Simulation summary

According to r2SCAN+rVV10, Hf2WO7 in P2_1/c has a density ρ of 9.21 g cm⁻³, a ΔE vs. competing phases of 23 meV per atom and an energy of cohesion of 7.40 eV per atom.

At the r2SCAN meta-GGA level, MgMn2Pd3 in P2/m shows a density ρ of 8.34 g cm⁻³, a ΔE vs. competing phases of 20 meV per atom, an energy of cohesion of 3.99 eV per atom and a density of states at the Fermi energy of 0.19 per eV per atom.

At the r2SCAN meta-GGA level, MnCoIr2 in C2/m shows a density ρ of 15.58 g cm⁻³, a ΔE vs. competing phases of 84 meV per atom, an energy of cohesion of 5.71 eV per atom and a density of states at the Fermi energy of 0.83 per eV per atom.

According to r2SCAN+rVV10, VNi3P3 in Pbam has a density ρ of 6.15 g cm⁻³, a ΔE vs. competing phases of -13 meV per atom, an energy of cohesion of 4.99 eV per atom and a density of states at the Fermi energy of 0.35 per eV per atom.

At the DFT (PBEsol) level, ZrTa2N2 in P6_3/mmc shows a density ρ of 12.69 g cm⁻³, a ΔE vs. competing phases of 79 meV per atom and a density of states at the Fermi energy of 0.23 per eV per atom.

According to r2SCAN meta-GGA, TiTaCr in C2/m (NSP calculation) has a density ρ of 10.14 g cm⁻³, an energy of cohesion of 5.28 eV per atom and a density of states at the Fermi energy of 0.775 per eV per atom.

According to r2SCAN+rVV10, Rb2SrMn4P4 in R-3m has a density ρ of 3.48 g cm⁻³, a ΔE vs. competing phases of 94 meV per atom, an energy of cohesion of 3.60 eV per atom and a density of states at the Fermi energy of 0.22 per eV per atom.

According to r2SCAN meta-GGA, NaSbF6 in Ia-3 has a density ρ of 3.95 g cm⁻³, a ΔE vs. competing phases of 18 meV per atom and an energy of cohesion of 3.82 eV per atom.

According to r2SCAN meta-GGA, Bi4Co2O9 in P1 has a density ρ of 7.79 g cm⁻³, a ΔE vs. competing phases of 117 meV per atom and an energy of cohesion of 4.12 eV per atom.

According to r2SCAN meta-GGA, AuGaZrO4 in P2/c has a density ρ of 7.76 g cm⁻³ and an energy of cohesion of 5.61 eV per atom.

At the r2SCAN+rVV10 level, Zn2InCrS5 in Cm shows a density ρ of 4.28 g cm⁻³, a ΔE vs. competing phases of 49 meV per atom and an energy of cohesion of 3.71 eV per atom.

At the r2SCAN meta-GGA level, NaMn2P2 in I4/mmm shows a density ρ of 3.74 g cm⁻³, a ΔE vs. competing phases of 34 meV per atom, an energy of cohesion of 3.48 eV per atom and a density of states at the Fermi energy of 0.16 per eV per atom.